Q: What does ωB97M-V without VV10//ωB97X-D3(BJ) give for gaseous SO2F (name: fluorodioxosulfur)?
A: The μ is 1.22 D.

Task: estimate the PBE0-D3(BJ) result for gaseous SO2Cl2.
Answer: electric dipole moment 1.84 D, orbital energy of the HOMO -9.89 eV, computed ΔE_HOMO-LUMO 6.88 eV, vibrational zero-point energy 32.9 kJ/mol, standard molar entropy at 298 K 311 J/(mol K) and harmonic wavenumber of the strongest infrared band 596 cm^-1

Q: What does PBE0-D3(BJ) give for gaseous AlEt3(thf) (thf: tetrahydrofuran)?
A: The electric dipole moment is 5.61 D, the orbital energy of the HOMO is -6.12 eV, the computed ΔE_HOMO-LUMO is 5.64 eV, the vibrational zero-point energy is 821.4 kJ/mol, the standard molar entropy at 298 K is 560 J/(mol K) and the harmonic wavenumber of the strongest infrared band is 3014 cm^-1.

Task: estimate the ωB97M-V without VV10//ωB97X-D3(BJ) result for gaseous AlCl3(PH3) (name: trichloro(phosphine)aluminium).
Answer: μ 5.50 D

Task: estimate the PBE0-D3(BJ) result for gaseous B(NHtBu)3.
Answer: electric dipole moment 0.01 D, orbital energy of the HOMO -6.05 eV, computed ΔE_HOMO-LUMO 5.78 eV, vibrational zero-point energy 1106.8 kJ/mol, standard molar entropy at 298 K 606 J/(mol K) and harmonic wavenumber of the strongest infrared band 1533 cm^-1

Q: What does ωB97X-D3(BJ) give for gaseous Si(NH2)3(SCH2CH3)?
A: The dipole moment μ is 1.91 D.

Task: estimate the PBE0-D3(BJ) result for gaseous Si(CH2SiMe3)(OMe)3.
Answer: electric dipole moment 1.10 D, orbital energy of the HOMO -7.81 eV, computed ΔE_HOMO-LUMO 7.55 eV, vibrational zero-point energy 701.6 kJ/mol, standard molar entropy at 298 K 605 J/(mol K) and harmonic wavenumber of the strongest infrared band 1147 cm^-1

Q: What does PBE0-D3(BJ) give for gaseous W(nPr)F5?
A: The electric dipole moment is 2.57 D, the orbital energy of the HOMO is -8.94 eV, the computed ΔE_HOMO-LUMO is 5.04 eV, the vibrational zero-point energy is 276.6 kJ/mol, the standard molar entropy at 298 K is 453 J/(mol K) and the harmonic wavenumber of the strongest infrared band is 699 cm^-1.

Q: What does scalar-relativistic r²SCAN give for a pair of neutral Ti and I atoms in vacuum (lowest-lying state found, taken as positive with the positive pole at I)?
A: The dipole moment μ at an interatomic distance of 2 Å is -2.35 D, the dipole moment μ at an interatomic distance of 2.2 Å is -2.78 D and the dipole moment μ at an interatomic distance of 2.4 Å is -3.44 D.

Q: What does ωB97X-D3(BJ) give for gaseous SiF3OCH3?
A: The dipole moment μ is 2.51 D.

Task: estimate the ωB97M-V without VV10//ωB97X-D3(BJ) result for gaseous SiH2(NHtBu)2 (name: bis(tert-butylamino)silane (BTBAS)).
Answer: μ 1.25 D

Q: What does PBE0-D3(BJ) give for gaseous TiCl3(NHMe)?
A: The electric dipole moment is 3.56 D, the orbital energy of the HOMO is -8.00 eV, the computed ΔE_HOMO-LUMO is 5.03 eV, the vibrational zero-point energy is 151.9 kJ/mol, the standard molar entropy at 298 K is 410 J/(mol K) and the harmonic wavenumber of the strongest infrared band is 504 cm^-1.

Task: estimate the PBE0-D3(BJ) result for gaseous Mo(NtBu)2(OH)2.
Answer: electric dipole moment 2.21 D, orbital energy of the HOMO -6.81 eV, computed ΔE_HOMO-LUMO 5.97 eV, vibrational zero-point energy 736.4 kJ/mol, standard molar entropy at 298 K 558 J/(mol K) and harmonic wavenumber of the strongest infrared band 670 cm^-1

Q: What does ωB97M-V without VV10//ωB97X-D3(BJ) give for gaseous InMe2(NCO) (name: (isocyanato)dimethylindium)?
A: The μ is 4.97 D.

Q: What does PBE0-D3(BJ) give for gaseous WO(NEt2)4?
A: The electric dipole moment is 2.56 D, the orbital energy of the HOMO is -5.93 eV, the computed ΔE_HOMO-LUMO is 4.60 eV, the vibrational zero-point energy is 1476.3 kJ/mol, the standard molar entropy at 298 K is 763 J/(mol K) and the harmonic wavenumber of the strongest infrared band is 3118 cm^-1.

Q: What does rev-vdW-DF2 give for gaseous Ga(iPr-guan)2(NMe2) (from the crystal with space group P21/c, 4 formula units per primitive cell)?
A: The dipole moment μ is 3.51 D and the ⟨Ga–N⟩ is 2.044 Å.

Task: estimate the ωB97M-V without VV10//ωB97X-D3(BJ) result for gaseous MoO2(OMe) (name: methoxodioxomolybdenum).
Answer: μ 4.08 D

Task: estimate the PBE0-D3(BJ) result for gaseous Be(NEtMe)2.
Answer: electric dipole moment 0.24 D, orbital energy of the HOMO -6.00 eV, computed ΔE_HOMO-LUMO 5.79 eV, vibrational zero-point energy 584.9 kJ/mol, standard molar entropy at 298 K 451 J/(mol K) and harmonic wavenumber of the strongest infrared band 2970 cm^-1

Task: estimate the ωB97X-D3(BJ) result for gaseous MoO(OSiH2OSiH2OSiH2Cl)Cl3.
Answer: dipole moment μ 2.76 D

Q: What does ωB97M-V without VV10//ωB97X-D3(BJ) give for gaseous XeF (name: xenon monofluoride)?
A: The μ is 2.37 D.

Task: estimate the scalar-relativistic r²SCAN result for a pair of neutral Cl and Ta atoms in vacuum (lowest-lying state found, taken as positive with the positive pole at Ta).
Answer: dipole moment μ at an interatomic distance of 0.3 Å -2.09 D, dipole moment μ at an interatomic distance of 0.35 Å -1.04 D, dipole moment μ at an interatomic distance of 0.4 Å -4.22 D, dipole moment μ at an interatomic distance of 0.45 Å -3.72 D, dipole moment μ at an interatomic distance of 0.5 Å -3.54 D and dipole moment μ at an interatomic distance of 0.6 Å -3.21 D

Q: What does ωB97M-V without VV10//ωB97X-D3(BJ) give for gaseous Al(NCO)2 (name: bis(isocyanato)aluminium)?
A: The μ is 2.03 D.

Task: estimate the ωB97M-V without VV10//ωB97X-D3(BJ) result for gaseous HiPr-amd (name: N,N'-diisopropylacetamidine).
Answer: μ 2.24 D and mean static electronic polarisability 18.0 Å^3

Task: estimate the PBE0-D3(BJ) result for gaseous Mo(NtBu)2Br2.
Answer: electric dipole moment 4.67 D, orbital energy of the HOMO -7.18 eV, computed ΔE_HOMO-LUMO 4.83 eV, vibrational zero-point energy 670.9 kJ/mol, standard molar entropy at 298 K 583 J/(mol K) and harmonic wavenumber of the strongest infrared band 1267 cm^-1

Task: estimate the PBE0-D3(BJ) result for gaseous Sn(MeCp)2.
Answer: electric dipole moment 0.25 D, orbital energy of the HOMO -5.98 eV, computed ΔE_HOMO-LUMO 5.21 eV, vibrational zero-point energy 580.7 kJ/mol, standard molar entropy at 298 K 489 J/(mol K) and harmonic wavenumber of the strongest infrared band 778 cm^-1

Task: estimate the PBE0-D3(BJ) result for gaseous InCl3(thf) (thf: tetrahydrofuran).
Answer: electric dipole moment 6.34 D, orbital energy of the HOMO -8.69 eV, computed ΔE_HOMO-LUMO 6.98 eV, vibrational zero-point energy 321.5 kJ/mol, standard molar entropy at 298 K 481 J/(mol K) and harmonic wavenumber of the strongest infrared band 893 cm^-1

Q: What does ωB97X-D3(BJ) give for gaseous NbH((CH3)3CN)(N(CH3)2)2?
A: The dipole moment μ is 2.54 D.

Q: What does rev-vdW-DF2 give for gaseous Ta(tBu-amd)2(NtBu)Br (from the crystal with space group P21/c, 4 formula units per primitive cell, an ordered model of a disordered crystal)?
A: The dipole moment μ is 4.80 D, the ⟨Ta–Br⟩ is 2.558 Å and the ⟨Ta–N⟩ is 2.146 Å.

Q: What does ωB97M-V without VV10//ωB97X-D3(BJ) give for gaseous Mn(iPr-amd) (name: (N,N'-diisopropylacetamidinato)manganese)?
A: The μ is 3.04 D.

Q: What does ωB97M-V without VV10//ωB97X-D3(BJ) give for gaseous ZrClBr3 (name: tribromochlorozirconium)?
A: The μ is 0.09 D.

Q: What does PBE0-D3(BJ) give for gaseous MoO2Br2?
A: The electric dipole moment is 1.44 D, the orbital energy of the HOMO is -9.21 eV, the computed ΔE_HOMO-LUMO is 5.38 eV, the vibrational zero-point energy is 22.5 kJ/mol, the standard molar entropy at 298 K is 359 J/(mol K) and the harmonic wavenumber of the strongest infrared band is 1031 cm^-1.

Task: estimate the scalar-relativistic r²SCAN result for a pair of neutral Ni and I atoms in vacuum (lowest-lying state found, taken as positive with the positive pole at I).
Answer: dipole moment μ at an interatomic distance of 1.3 Å -0.94 D, dipole moment μ at an interatomic distance of 1.4 Å -1.39 D, dipole moment μ at an interatomic distance of 1.5 Å -1.68 D, dipole moment μ at an interatomic distance of 1.6 Å -1.90 D, dipole moment μ at an interatomic distance of 1.8 Å -2.33 D and dipole moment μ at an interatomic distance of 2 Å -2.82 D